- BeSiO3 (Ibam): r²SCAN formation energy from the elements -2.99 eV per atom
- TlCaTeBr (R3m): HSE06 computed E_g 2.80 eV